Calculated properties

We ran GGA-PBEsol on Ga2GeO7Si (space group Cm) and found that its effective mass of electrons is 0.32 m₀. When soda niter (NNaO3) ([11-20] axis strained uniaxially by -0.5%) is calculated with r²SCAN, the effective mass of electrons is 2.56 m₀. We ran r²SCAN+rVV10 on O9Pb3Ti2Zr (space group Cmmm) and found that its effective mass of electrons is 0.74 m₀. When BaO6SrTi2 (space group I4mm) ([100] axis strained uniaxially by +1%) is calculated with GGA-PBE, the effective mass of electrons is 0.57 m₀. When HfO8Si3 (space group P2/m) is calculated with revPBE, the effective mass of electrons is 0.71 m₀. We ran r²SCAN+rVV10 on MoSe8W3 (space group Imm2) ((001) in-plane biaxial strain of -0.5%) (remark: doubtful) and found that its effective mass of electrons is 0.47 m₀. When O4TiZr (space group Cm) is calculated with GGA-PBEsol (remark: doubtful), the effective mass of electrons is 4.31 m₀. When AlGa3P5Tl (space group R3m) is calculated with r²SCAN, the effective mass of electrons is 0.12 m₀. We ran r²SCAN on w-BN (space group P63mc) (+3% uniaxial strain along [0001], other dimensions held) and found that its effective mass of electrons is 0.41 m₀. We ran GGA-PBE on thiospinel Cr2MnS4 (remark: not the ground state) and found that its effective mass of electrons is 0.60 m₀. When CaO6SrTi2 (space group P4/mmm) (at the lattice parameters of CaSrHf2O6) is calculated with GGA-PBE, the effective mass of electrons is 0.63 m₀. We ran GGA-PBE on LiNa3S4 (space group P-3m1) ((0001) in-plane biaxial strain of +2.4%) and found that its effective mass of electrons is 0.81 m₀. When Ba2O6TiZr (space group P4/mmm) is calculated with GGA-PBEsol, the effective mass of electrons is 0.58 m₀. We ran mBJ on MgS2Zn (space group Cm) and found that its effective mass of electrons is 0.31 m₀. We ran GGA-PBE on CuS3ScSr (space group Cmcm) (at the lattice parameters of SrLuCuS3) and found that its effective mass of electrons is 0.80 m₀. When a 2D sheet of S3Se3Sn2Zr (at the lattice parameters of TiSn2S3Se3) is calculated with LDA (remark: doubtful: the gap is so narrow that the bands may be inverted), the effective mass of electrons is 0.38 m₀. When Al2LaO12Y5 (space group Cm) (shear strain of +3.38% between the [001] and [010] directions) is calculated with r²SCAN, the effective mass of electrons is 0.57 m₀. We ran GGA-PBE on Al3GaSb2As2 (space group Cmm2) (+3.6% biaxial strain in the (001) plane, other dimensions held) (remark: doubtful) and found that its effective mass of electrons is 0.04 m₀. We ran revPBE on MgCd3Se4 (space group Amm2) and found that its effective mass of electrons is 0.10 m₀. We ran LDA on S2Sc2Se2Zn (space group Cmm2) and found that its effective mass of electrons is 0.39 m₀. When SeTeZn2 (space group P3m1) is calculated with WC, the effective mass of electrons is 0.06 m₀. We ran GGA-PBE on Cd2MgS2Se (space group Imm2) and found that its effective mass of electrons is 0.16 m₀. We ran GGA-PBE on Ga5Al3N8 (space group P3m1) and found that its effective mass of electrons is 0.22 m₀. When AlPO4 (space group I-4) (-1.2% uniaxial strain along [110]) is calculated with AM05, the effective mass of electrons is 1.21 m₀.